Computed values

## gas-phase ion-pair formation e⁻ + ZrF4(NCMe) → ZrF3(NCMe)⁺ + F⁻ + e⁻, NCMe: acetonitrile
ωB97M-V//ωB97X-D3(BJ) results
remark: not checked against measurements
reaction threshold energy from thermochemistry at 0 K: 8.94 eV